r2SCAN run on Sc8IrZn2 [C2/m] (remark: metallic, and in good metals electrons carry most of the heat) finished: bulk modulus divided by modulus of rigidity = 2.31, longitudinal sound velocity = 4.91 km/s, v_t = 2.57 km/s, mean acoustic wave velocity = 2.88 km/s, Debye temperature (Θ_D) = 311 K, glass limit of κ_lat = 0.74 W m⁻¹ K⁻¹